First-principles data

Task: estimate the r2SCAN+U result for MnF<sub>2</sub> (#137).
Answer: effective mass of electrons in the (001) plane 0.49 m_0 and effective electron mass in the c direction 0.50 m_0

Task: estimate the DFT (r2SCAN) result for Pb12Ta9O20F29 (I4/m).
Answer: effective electron mass in the c direction 0.87 m_0

Task: estimate the DFT (r2SCAN) result for YAg(SO<sub>4</sub>)<sub>2</sub> (#11).
Answer: m<sub>e</sub>* along b 0.47 m_0, m<sub>e</sub>* (⊥ bc) 0.70 m_0 and effective electron mass in the c direction 0.85 m_0

Q: What does DFT (r2SCAN) give for Rb3Ho(PO4)2 (P-3m1)?
A: The effective mass of electrons in the (001) plane is 0.46 m_0 and the effective electron mass in the c direction is 0.48 m_0.

Q: What does r2SCAN+rVV10 give for C14H11Br2Cu2N5 (P-1)?
A: The electron effective mass m<sub>e</sub>* (11° off the b-axis) is 3.0 m_0 and the conduction-band effective mass 11° off the bc-plane normal is 5.1 m_0.

Task: estimate the r2SCAN+rVV10 result for Rb<sub>3</sub>Tl<sub>3</sub>AgCl<sub>8</sub> (#12).
Answer: m<sub>e</sub>* along b 24 m_0

Task: estimate the DFT (r2SCAN) result for KPH2S4 (I222).
Answer: m<sub>e</sub>* along b 0.66 m_0, effective electron mass in the c direction 0.71 m_0 and electron effective mass along a 2.6 m_0

Q: What does DFT (r2SCAN) give for Rb2Zr6O13 (C2/m)?
A: The conduction-band effective mass 7° off the bc-plane normal is 1.8 m_0, the m<sub>e</sub>* along b is 3.6 m_0 and the electron effective mass m<sub>e</sub>* at 7° from c is 6.6 m_0.

Task: estimate the r2SCAN+U result for CrH<sub>2</sub>P<sub>3</sub>O<sub>10</sub> (#14).
Answer: conduction-band effective mass 8° off the bc-plane normal 28 m_0, m<sub>e</sub>* along b 40 m_0 and electron effective mass m<sub>e</sub>* at 8° from c 46 m_0

Q: What does DFT (r2SCAN) give for BiGa<sub>3</sub>(BO<sub>3</sub>)<sub>4</sub> (#155)?
A: The effective mass of electrons in the (001) plane is 1.1 m_0 and the effective electron mass in the c direction is 1.5 m_0.

Q: What does DFT (r2SCAN) give for Cu<sub>2</sub>PdO<sub>4</sub> (#2)?
A: The effective electron mass at 7° to the [101] direction is 0.46 m_0, the effective electron mass at 26° to the [10−1] direction is 0.90 m_0 and the conduction-band effective mass 15° off the ac-plane normal is 1.5 m_0.

Q: What does r2SCAN+rVV10 give for C<sub>18</sub>H<sub>38</sub>Cl<sub>4</sub>CrO<sub>4</sub>Zn<sub>2</sub> (#2)?
A: The effective mass of electrons at an angle of 2° to the crystallographic a axis is 31 m_0.

Task: estimate the r2SCAN+rVV10 result for Sc(SH)S (#36).
Answer: effective electron mass in the c direction 0.61 m_0, electron effective mass along a 1.5 m_0 and m<sub>e</sub>* along b 1.5 m_0

Task: estimate the r2SCAN+U result for V<sub>5</sub>O<sub>12</sub> (#1).
Answer: effective electron mass at 12° to the [110] direction 2.8 m_0, effective electron mass at 10° to the [1−1−1] direction 3.7 m_0 and effective electron mass at 3° to the [1−11] direction 12 m_0

Q: What does DFT (r2SCAN) give for K<sub>3</sub>PdIn<sub>3</sub>O<sub>8</sub> (#166)?
A: The effective mass of electrons in the (001) plane is 0.89 m_0 and the effective electron mass in the c direction is 2.6 m_0.

Q: What does r2SCAN+rVV10 give for CaYAsSe (#160)?
A: The effective mass of electrons in the (001) plane is 0.31 m_0 and the effective electron mass in the c direction is 0.33 m_0.

Q: What does DFT (r2SCAN) give for beta-Ca<sub>2</sub>SiO<sub>4</sub>?
A: The electron mass 15° off the ab-plane normal is 0.50 m_0, the effective mass of electrons at an angle of 15° to the crystallographic a axis is 0.55 m_0 and the m<sub>e</sub>* along b is 0.56 m_0.

Task: estimate the DFT (r2SCAN) result for Na<sub>3</sub>PuO<sub>4</sub>(O<sub>2</sub>) (#14).
Answer: effective mass of electrons at an angle of 5° to the crystallographic a axis 13 m_0, m<sub>e</sub>* along b 19 m_0 and electron mass 5° off the ab-plane normal 21 m_0

Task: estimate the r2SCAN+rVV10 result for LiGaSnSe4 (I-4).
Answer: effective mass of electrons in the (001) plane 0.29 m_0 and effective electron mass in the c direction 0.40 m_0

Task: estimate the r2SCAN+rVV10 result for Rb<sub>3</sub>NaAu<sub>2</sub>As<sub>2</sub> (#6).
Answer: m<sub>e</sub>* along b 0.17 m_0, effective mass of electrons in the [10−1] direction 0.61 m_0 and effective electron mass at 2° to the [101] direction 0.79 m_0

Q: What does r2SCAN+rVV10 give for Rb<sub>3</sub>Zr<sub>2</sub>P<sub>5</sub>S<sub>18</sub> (#9)?
A: The m<sub>e</sub>* along b is 1.7 m_0 and the electron effective mass along a is 1.8 m_0.

Q: What does DFT (r2SCAN) give for Cu3TeS3F (R3m)?
A: The effective mass of electrons in the (001) plane is 0.41 m_0 and the effective electron mass in the c direction is 1.4 m_0.

Task: estimate the r2SCAN+U result for ErCrO3 (Pnma).
Answer: electron effective mass along a 1.3 m_0, effective electron mass in the c direction 1.3 m_0 and m<sub>e</sub>* along b 1.6 m_0

Q: What does r2SCAN+U give for GdNiB<sub>5</sub>O<sub>10</sub> (#14)?
A: The m<sub>e</sub>* along b is 40 m_0 and the effective mass of electrons at an angle of 17° to the crystallographic a axis is 41 m_0.